Rb2ZrO3 (space group Pnma) was studied in r2SCAN+rVV10, where its magnetic moment equals 0.00 μB/atom.

Within DFT (r2SCAN), NaHg2O2I (space group P6222) is found to have an electronic permittivity by r2SCAN of 4.85.

monoclinic Zr4AsTe5 (space group Cm) was studied in r2SCAN+rVV10, where its volume equals 27.4 Å³/atom.

the monoclinic HgZn2Se3 (010) surface (space group Cc) was studied in the study of adsorption in HSE06+D4 (starting from r2SCAN+rVV10's structures), where its adsorption energy of O by HSE06+D4 equals 2.49 eV, its adsorption energy of S by HSE06+D4 equals 0.72 eV and its adsorption energy of O less that of S by HSE06+D4 equals 1.772 eV.

tetragonal Li4OBr2 (space group I4/mmm) was studied in an optimally tuned hybrid with spin-orbit coupling, where its theoretical band gap equals 7.33 eV.

Within DFT (PBEsol), tetragonal SrRu2Sb2 (space group I4/mmm) is found to have a formation energy of -0.41 eV/atom.

Within the study of a defect (r2SCAN, against HSE06's band edges), copper in an interstitial position (Cu_{i}) in orthorhombic Mg2GaSbN4 (space group Pmn21) is found to have a defect's formation energy in mid-gap, under the growth that favours it of 2.41 eV and an interstitial's formation energy in mid-gap, from its element of 2.41 eV.

orthorhombic HfSn2O6 (space group Pbcn) was studied in hybrid DFT (HSE06), where its theoretical least direct gap equals 4.26 eV and its theoretical band gap with spin-orbit coupling equals 4.27 eV.

Within DFT (PBEsol), orthorhombic CaTi63 (space group Fmm2) is found to have a formation energy of 0.04 eV/atom.

rhombohedral Zn7Ni8TiO16 (space group R-3m) was studied in r2SCAN+U, where its volume equals 9.6 Å³/atom.

The (001) surface of Co14Cu (space group P42/mnm) was studied in DFT (r2SCAN), where its surface energy equals 2.20 J/m2.

Within DFT (r2SCAN), rhombohedral NaTaO3 (space group R3c) is found to have a shear modulus of 79 GPa and a Young's modulus of 199 GPa.

Within RPBE, the (101) surface of CaPtGe (space group Pnma) (remark: on (101), with the saddle 2.63 eV below the gas) is found to have a barrier to splitting gaseous O2 in RPBE of 0.00 eV.

Within DFT (r2SCAN), the hexagonal Th5Pb3 (11-22) surface (space group P63/mcm) is found to have a surface energy of 1.09 J/m2.

Within DFT (r2SCAN), the monoclinic La2Ir2Ga (101) surface (space group C2/c) is found to have a work function of 3.13 eV.

Within DFT (r2SCAN), interstitial N in Zr5Al3C (space group P63/mcm) is found to have a binding energy of one added N atom of 2.24 eV, a volume that one added N atom takes up of 1.7 Å³ and a change of the cell's net moment with one N atom added of 0.00 μB.

tetragonal Li2MgGeTe4 (space group I-4) was studied in HSE06+D3, where its volume equals 29.1 Å³/atom.

cubic LaY3O6 (space group Ia-3) was studied in G0W0 from r2SCAN, where its theoretical band gap by G0W0 equals 5.95 eV.

rhombohedral Ca3V2O8 (space group R-3m) was studied in the study of doping limits (r2SCAN, against HSE06's band edges), where its p-type doping limit above the valence-band top equals 2.02 eV.

Within DFT (r2SCAN), orthorhombic MgIrGe (space group Pnma) is found to have a volume of 16.3 Å³/atom.

orthorhombic ThCu5Sn (space group Pnma) was studied in DFT (r2SCAN), where its volume equals 15.8 Å³/atom.

KMg2Cd2As3 (space group R-3m) was studied in DFT (r2SCAN), where its bulk modulus equals 39 GPa.

Within r2SCAN+rVV10, the cubic Co2TaGa (211) surface (space group Fm-3m) is found to have a surface energy of 3.22 J/m2.

Within r2SCAN+rVV10, hexagonal Y10Sn3Sb3 (space group P-62m) is found to have a formation energy of -1.01 eV/atom.